DFT results

Ni-terminated CsCl-type NiAl(210) with a flat, clean surface, primitive surface cell by PBEsol + Boltzmann transport (remark: the same calculation in r2SCAN missed its lab check on pure metals) -> 1 − p, with p the Fuchs specularity parameter (0 for specular reflection) 0.741, surface-scattering contribution to the resistivity–thickness product per surface, thick-film limit, averaged over current directions 9.65 μΩ cm nm, (ρ_film − ρ0)·t/2 for a thick film with two identical surfaces, j ∥ [001] 8.00 μΩ cm nm, (ρ_film − ρ0)·t/2 for a thick film with two identical surfaces, j ∥ [12̄0] 11.31 μΩ cm nm, complement of the specularity parameter, 1 - p, before structural relaxation (0 for specular scattering) 0.741, thickness-normalized surface resistivity contribution, Δρ·t per surface, thick film, hypothetical perfectly diffuse surface 13.03 μΩ cm nm
bare Rh(111) surface, surface Rh atom (bonded to 9 Rh, and to O of the adsorbate; 0.1 Å above the adsorbate-free surface's top heavy atom) beside intact adsorbed H2O, 1.01 nm⁻² coverage by r²SCAN+rVV10 -> shortest Rh–Rh bond 2.68 Å, maximum Rh–Rh bond length 2.70 Å, substrate–adsorbate bond distance d(Rh–O) 2.24 Å